First-principles data

| formula | space group | case | functional | remark | result |
|---|---|---|---|---|---|
| Li3La5Bi3FeV4O24 | P1, #1 | - | HSE | - | ρ 6.81 g/cc; energy above the convex hull of competing phases 122 meV atom⁻¹ |
| Pt2Zr5N4 | P-3m1 | (0001) surface | r²SCAN | - | workfunction 4.01 eV |
| K2Au3Te3 | R32 | neutral K vacancy | r2SCAN with the RPA's correction | - | RPA-corrected E_f(V_K) 3.19 eV |
| ZrPtSn(110) | F-43m, #216 | - | r²SCAN | - | non-dissociative H2 adsorption energy with the r2SCAN functional -0.59 eV |
| HfCu4Ag(331) | F-43m, #216 | - | r²SCAN | - | E_surf 1.98 J/m2 |
| MgHg2CdS4 | I-42m, #121 | - | HSE | - | theoretical lowest direct bandgap 1.73 eV |
| Cu3GeTa3O11 | R-3c, #167 | - | r2SCAN+U | - | elastic shear modulus 66 GPa; elastic modulus 180 GPa |
| Sr11EuBi12Cu12S36 | Pm | (11-1) surface | r²SCAN | perhaps lowered by a distortion | E_surf 0.48 J/m2 |
| BaY2O4 | Pmmn, #59 | - | HSE | - | theoretical lowest direct bandgap 5.06 eV |
| In4SbAsP2 | Pc, #7 | - | r2SCAN+rVV10 | - | net magnetic moment μ 0.00 Bohr magnetons per atom |
| SrLa2O4 | I-42d, #122 | - | HSE | - | theoretical lowest direct bandgap 5.43 eV |
| Ac2Pd5Au | P4/mmm, #123 | - | r²SCAN | - | atomic volume 20.2 A^3/atom |
| Cr2GeC MAX phase(0001) | P63/mmc, #194 | - | GGA-PBEsol | - | E_surf 2.05 J/m2 |
| RbSm3Hf4Sb2Te2O24 | P-3, #147 | - | HSE | 4f levels left out | theoretical band gap 4.99 eV |
| Pm8Al3N6 | P2/m, #10 | - | r²SCAN | - | atomic volume 18.7 A^3/atom |
| H-LaBO3 | P21/m | - | r2SCAN+U, at the ground state's structure | - | estimated depth of the Ce³⁺ 5d level below the conduction band edge 0.68 eV |